First-principles data

Compound; Space group; System; Functional; Remark; E_surf [J m⁻²]
Cs3Y6Sb2AsTe6; P-31m; (2-1-12) slab; r²SCAN+rVV10; -; 0.45
Lu3As5O12; R3; (21-31) slab; r2SCAN meta-GGA; -; 0.79
LiFeO2; Cmc21; (010) slab; r2SCAN meta-GGA; -; 1.40
In2SnO5; Pnma; (011) slab; r2SCAN meta-GGA; -; 1.19
GeS2; I-42d; (112) slab; r2SCAN meta-GGA; may be polar; 0.28
CaHf2ZrN4; P21/m; (001) surface; r2SCAN meta-GGA; -; 1.07
NaSrAs; P-62m; (11-20) slab; r2SCAN meta-GGA; may be polar; 0.73
BaSrScGaSnO3; P4/nmm; (101) slab; DFT (PBEsol); -; 0.72